CuCo5Se8 (F-43m) by r²SCAN -> bulk modulus B 96 GPa